First-principles data

Task: estimate the DFT-r2SCAN result for LaYAl<sub>2</sub>O<sub>6</sub> [No. 44].
Answer: excess enthalpy over a mechanical mixture of Imma LaAlO<sub>3</sub> and Imma YAlO<sub>3</sub> 16.46 meV/atom